Task: estimate the r²SCAN + T-matrix and Boltzmann transport result for tungsten on the silicon site (W_{Si}) in 3C-silicon carbide (1 × 10²⁰ cm⁻³ defects in the +1 charge state, 1 unpaired electron each, excluding scattering by free carriers) (remark: this method missed its lab check on dopants that give free carriers; leaves out scattering by the defect's spin or reorientation; the force constants are rough).
Answer: average defect scattering rate of 2 THz phonons from mass contrast alone 3.2 ns⁻¹, average defect scattering rate of 3 THz phonons from mass contrast alone 39 ns⁻¹, average defect scattering rate of 4 THz phonons from mass contrast alone 620 ns⁻¹, average defect scattering rate of 6 THz phonons from mass contrast alone 140 ns⁻¹, average defect scattering rate of 8 THz phonons from mass contrast alone 66 ns⁻¹ and average defect scattering rate of 12 THz phonons from mass contrast alone 62 ns⁻¹

Q: What does HSE06 (partly with r²SCAN force constants) + T-matrix and Boltzmann transport give for phosphorus on the oxygen site (P_{O}) in rhombohedral indium gallium zinc oxide (ZnInGaO4) in R3m, #160 (1 × 10²⁰ cm⁻³ defects of charge -1 on oxygen sites surrounded by 3 Ga and 1 Zn, ordered structural model, phonon scattering by carriers ignored) (remark: the same calculation in r2SCAN missed its lab check on dopants that give free carriers; the real, disordered material conducts heat much less well)?
A: The average defect scattering rate of 1.5 THz phonons from mass contrast alone is 0.022 ns⁻¹.

Task: estimate the PBEsol (partly with r²SCAN force constants) + T-matrix and Boltzmann transport result for lead on the zinc site (Pb_{Zn}) in zinc(II) oxide (ZnO) (neutral, defect concentration 1 × 10²⁰ cm⁻³) (remark: the same calculation in r2SCAN missed its lab check; the longest shear waves are probably too slow).
Answer: average defect scattering rate of 0.5 THz phonons from mass contrast alone 0.065 ns⁻¹ and average defect scattering rate of 1 THz phonons from mass contrast alone 1.4 ns⁻¹

Q: What does r²SCAN + T-matrix and Boltzmann transport give for iron on the zinc site (Fe_{Zn}) in zinc telluride (ZnTe) (charge q = 0, 2S = 4, n_def = 1×10²⁰ cm⁻³) (remark: this method missed its lab check; leaves out scattering by the defect's spin or reorientation)?
A: The average defect scattering rate of 0.5 THz phonons from mass contrast alone is 0.00052 ns⁻¹, the average defect scattering rate of 1 THz phonons from mass contrast alone is 0.014 ns⁻¹, the average defect scattering rate of 1.5 THz phonons from mass contrast alone is 0.23 ns⁻¹ and the average defect scattering rate of 2 THz phonons from mass contrast alone is 0.57 ns⁻¹.